compound & space group & system & lab value & theory & remark & total magnetic moment per atom [μ_B/atom] \\
\hline
MoTe₂ & Pa-3 & - & - & r2SCAN+rVV10 & - & 0.7 \\
CrTaN₂ & P4/mmm & AFM, alternating (100) planes & - & TPSS & - & 0.0 \\
SnReTe4 & P-6m2 & at 3 GPa & - & HSEsol & - & 0.1 \\
CoFe & Cmmm & - & CoFe (Pm-3m): saturation moment per atom 2.4 μB (nearly complete atomic order) & LDA & - & 2.2 \\
Sr2V4O9F2 & C2/m & - & - & r2SCAN & - & 0.0 \\
Gd₄Cu₅P₇ & I-42m & - & - & PBE+U & - & 1.8 \\
CrBr₂ & P-1 & ε_biax = -1% in the (001) plane & - & LDA & - & 0.0 \\
Li6Mn5O12 & C2 & - & - & r2SCAN & - & 0.7 \\
VCr₂GaO₆ & C2 & - & - & r2SCAN & - & 0.0 \\
NiTa₂O₆ & P-1 & - & - & vdW-DF-C09 & - & 0.2 \\
VSnS₃Se & P3m1 & - & - & PBEsol & - & 0.2 \\
austenite (Fe) & - & - & Fe (fcc, Fm-3m): saturation moment per atom 2.5 μB (film, metastable fcc, epitaxial, high-spin, lattice constant 3.65 A) & PBE & not the ground state & 1.0 \\